Sr2AuSb (Fm-3m, #225) | PET-OMAD-S (machine-learned potential) | volume: 29.1 Å³ per atom
BeZnSnSiAs4 (I-4) | PET-MAD-S 1.6+D3(BJ) (machine-learned potential) | bulk modulus: 69 GPa
Ca6Se3O2 (C2/m), -0.5% biaxial strain in the (001) plane | r2SCANh | volume: 22.5 Å³ per atom
Al3BN2P2 (P-4m2) | PET-OMAD-S (machine-learned potential) | elastic constant C44: 105.3 GPa | Poisson's ratio (Hill average): 0.286 | Vickers hardness (empirical estimate): 11.00 GPa | longitudinal speed of sound in a polycrystal: 9.087 km/s | transverse speed of sound in a polycrystal: 4.974 km/s | elastic Debye temperature: 705.8 K
B3As2Sb (I-4m2, #119), under an applied pressure of 5 GPa | PET-OMat-S (machine-learned potential) | volume: 14.8 Å³ per atom
Sr2SBr2 (R-3m) | HSE06+BSE | binding energy of the lowest direct exciton: 0.870 eV | energy of the lowest bright exciton: 4.223 eV | refractive index at 589 nm with excitons: 2.064
Ti4GaSnN2 (P-6m2, #187) | r2SCAN+SOC | volume: 13.6 Å³ per atom
MgScNO (P4/mmm, #123), uniaxially strained by +2.4% along [001], zero transverse strain | HSE06 | calculated band gap: 1.99 eV